Simulation summary

r2SCAN+rVV10 predicts that the (001) surface plane of Cd1 Fr2 Mg1 Nd2 Po6 (Amm2) (remark: may be polar) has a specific surface energy of 0.39 J m-2. r2SCAN meta-GGA gives the (110) surface plane of Ga2 Ge2 Te1 (I41/amd) a specific surface energy of 0.75 J m-2. r2SCAN meta-GGA gives the (11-1) surface plane of In3 O2 Ti9 (C2/m) a specific surface energy of 1.59 J m-2. r2SCAN meta-GGA predicts that the (210) surface plane of I8 Li7 Na1 (Fm-3m) has a specific surface energy of 0.16 J m-2.